TiN(100) (clean surface), tricarbonyl(trimethylenemethane)ruthenium adsorbed on a full inhibitor layer of diethyl disulfide (bound by Et2S2 → 2 C2H5S*; 2.8 per nm²), less one molecule per cell,, 1.78 nm² cell by r2SCAN+rVV10 (remark: not checked against measurements) => non-dissociative adsorption energy (negative if bound) -0.83 eV
clean Ru(0001), RuO4 adsorbed on a full inhibitor layer of 1-hexyne (bound by BuCCH → C6H9* + ½ H2; 6.3 per nm²), less one molecule per cell,, 1.57 nm² cell, gas at 10 Pa by transition-state theory on r2SCAN+rVV10 (remark: not checked against measurements; it binds more strongly between the inhibitors; the adsorbed precursor is ionized, so this holds only at about one per cell; with estimated vibrations) => log10(equilibrium coverage) of the molecularly adsorbed species at 250 °C, as a fraction of sites and with reactions neglected -4.2
amorphous HfO2 with 6.7×10¹⁴ OH/cm², reaction [C4H9S]* + ZrCl4 → Cl* + [C4H9S]ZrCl3 at a full inhibitor layer of butanethiol (bound by BuSH + OH* → C4H9S* + H2O; 3.3 per nm²), 1.19 nm² cell by rev-vdW-DF2//r2SCAN+rVV10 (remark: not checked against measurements; one patch of a glass that a learned potential made) => ΔE, separated reactants → separated products 0.36 eV
clean Cu(111), reaction [C4H9S]* + Cu(hfac)2 → hfac* + [C4H9S]Cu(hfac) (Cu(hfac)2 = bis(hexafluoroacetylacetonato)copper) at a full inhibitor layer of butanethiol (bound by BuSH → C4H9S* + ½ H2; 6.1 per nm²), less one molecule per cell,, 1.48 nm² cell, gas at 10 Pa by transition-state theory on rev-vdW-DF2//r2SCAN+rVV10 (remark: not checked against measurements; a surface atom is drawn up, over an unknown barrier; from a constrained structure, not a true saddle; the adsorbed precursor is ionized, so this holds only at about one per cell; the separated products may be too high; with estimated vibrations) => log10(r_net / s⁻¹) per site at 150 °C, competing reactions neglected -18.4, log10(r_net / s⁻¹) per site at 250 °C, competing reactions neglected -15.1, log10(r_net / s⁻¹) per site at 350 °C, competing reactions neglected -12.8
clean W(110), tetrakis(dimethylamido)hafnium adsorbed on a full inhibitor layer of octylphosphonic acid (bound by OctPO3H2 → PC8H18O3* + ½ H2; 5.4 per nm²), 1.48 nm² cell by optB88-vdW//r2SCAN+rVV10 (remark: not checked against measurements) => non-dissociative adsorption energy (negative if bound) -0.83 eV
low-cristobalite SiO2(101) carrying 4.9 surface-bound NH2 species per nm², reaction N-H* + HfCp(NMe2)3 → N-Hf(NMe2)3* + CpH (HfCp(NMe2)3 = (cyclopentadienyl)tris(dimethylamido)hafnium), 1.63 nm² cell by r2SCAN+rVV10 (remark: the slab has a lower form; the surface is metastable, as it has a lower form) => newly formed Hf-N bond length in the product 2.07 Å
non-crystalline Si3N4 with 4.3 surface NH2 and 4.3 surface NH per square nanometer, reaction [C8H18O3P]* + Ru(tmm)(CO)3 → [C8H18O3P]Ru(tmm)(CO)2* + CO (Ru(tmm)(CO)3 = tricarbonyl(trimethylenemethane)ruthenium) at a full inhibitor layer of octylphosphonic acid (bound by OctPO3H2 + NH2* → PC8H18O3* + NH3; 4.3 per nm²), less one molecule per cell,, 1.16 nm² cell by ωB97M-V//r2SCAN+rVV10 (remark: not checked against measurements; a lower path may exist; a structure isn't fully relaxed; energies may be too low, as the slab itself rearranged; from a constrained structure, not a true saddle; its edge-sharing tetrahedra may be unusually reactive; one patch of a glass that a learned potential made; the reference layer relaxed to a lower form; the slab has a lower form) => ΔE‡ relative to the separated reactants 4.16 eV, activation barrier relative to the adsorbed state 4.94 eV